Formula, Space group, Case, Method, Remark, Result
orthorhombic ordered Ta0.5Nb0.5Mo(010) slab, No. 35, film 4.6 angstroms in thickness, DFT (PBEsol), -, density of states within about 0.2 eV of the Fermi energy 1.227 states/eV per atom
Ba8AuIn2, C2/m, "(001) surface, 22.7 Å film", DFT (PBEsol), -, density of states within about 0.2 eV of the Fermi energy 1.139 states/eV per atom
V3C, Pnma, "(010) surface, 9.8 Å film", DFT (LDA), -, density of states within about 0.2 eV of the Fermi energy 1.065 states/eV per atom
orthorhombic Y3Zn2Al3(010) slab, No. 63, film 10.5 angstroms in thickness, HSEsol, -, density of states within about 0.2 eV of the Fermi energy 0.394 states/eV per atom
Pd2AgSn2, P-3m1, "(10-10) surface, 7.8 Å film", DFT (PBEsol), -, density of states within about 0.2 eV of the Fermi energy 0.390 states/eV per atom
TaNbVW, -, "film with its surfaces parallel to the (110) planes, ca. 11 Å thick, outermost niobium exchanged for hafnium", DFT (r2SCAN), -, density of states within about 0.2 eV of the Fermi energy 1.294 states/eV per atom
Au4Si, -, "film with its surfaces parallel to the (110) planes, approximately 8 Å thick", DFT (PBEsol), doubtful, density of states within about 0.2 eV of the Fermi energy 0.204 states/eV per atom
orthorhombic LiO3(010) slab, No. 44, film 12.4 angstroms in thickness, DFT (r2SCAN), -, density of states within about 0.2 eV of the Fermi energy 0.192 states/eV per atom
HfZr2Zn3, P4/mmm, "(110) surface, 7.0 Å film", DFT (PBEsol), -, density of states within about 0.2 eV of the Fermi energy 1.134 states/eV per atom
LaIrZn, P-6m2, "(11-20) surface, 10.8 Å film", GAM, -, density of states within about 0.2 eV of the Fermi energy 0.518 states/eV per atom
orthorhombic ordered Zr0.5Ti0.5Si2(100) slab, No. 51, film 10.8 angstroms in thickness, DFT (r2SCAN), -, density of states within about 0.2 eV of the Fermi energy 0.323 states/eV per atom
orthorhombic V5Ge(100) slab, No. 65, film 4.1 angstroms in thickness, DFT (PBEsol), -, density of states within about 0.2 eV of the Fermi energy 1.224 states/eV per atom
Cu5Zn2Al, I4/mmm, "(100) surface, 7.4 Å film", DFT (LDA), doubtful, density of states within about 0.2 eV of the Fermi energy 0.380 states/eV per atom
tetragonal Ba7GaBi2O2(100) slab, No. 139, film 7.9 angstroms in thickness, DFT (r2SCAN), -, density of states within about 0.2 eV of the Fermi energy 0.734 states/eV per atom
orthorhombic SrPdIn(001) slab, No. 62, film 8.5 angstroms in thickness, vdW-DF3-opt2, -, density of states within about 0.2 eV of the Fermi energy 0.653 states/eV per atom
Sn2HgBi2, P-1, -, DFT (LDA), -, density of states within about 0.2 eV of the Fermi energy 0.479 states/eV per atom
tetragonal Hf5PtZn4(101) slab, No. 123, film 9.7 angstroms in thickness, DFT (LDA), -, density of states within about 0.2 eV of the Fermi energy 0.874 states/eV per atom
rhombohedral FePt2Ni2(11-20) slab, No. 160, film 8.0 angstroms in thickness, DFT (r2SCAN), -, density of states within about 0.2 eV of the Fermi energy 0.760 states/eV per atom; DOS spin polarization near EF -60.96 %; largest atomic spin magnetic moment 3.280 Bohr magnetons
RuCrO4, Cmmm, -, DFT (PBEsol), -, density of states within about 0.2 eV of the Fermi energy 0.586 states/eV per atom; DOS spin polarization near EF 2.14 %; largest atomic spin magnetic moment 1.596 Bohr magnetons
trigonal LaYCu2Si2(11-20) slab, No. 164, film 4.1 angstroms in thickness, r2SCAN+D3(BJ)-ATM, "doubtful: the cells may differ in a second way, such as a distortion that only some of them made, so their differences needn't come from the stated change", density of states within about 0.2 eV of the Fermi energy 0.479 states/eV per atom
orthorhombic V3W2Mo3(010) slab, No. 71, film 10.9 angstroms in thickness, DFT (LDA), -, density of states within about 0.2 eV of the Fermi energy 0.741 states/eV per atom
tetragonal PtNi8(101) slab, No. 139, film 12.8 angstroms in thickness, DFT (PBEsol), -, density of states within about 0.2 eV of the Fermi energy 1.619 states/eV per atom; DOS spin polarization near EF -77.33 %; largest atomic spin magnetic moment 0.799 Bohr magnetons
tetragonal YScRhPt, No. 99, -, DFT (r2SCAN), doubtful, density of states within about 0.2 eV of the Fermi energy 0.440 states/eV per atom; average Fermi velocity 6.189 10⁵ m/s
C54 TiGe2(110) slab, -, film 4.3 angstroms in thickness, HSE12, -, density of states within about 0.2 eV of the Fermi energy 0.162 states/eV per atom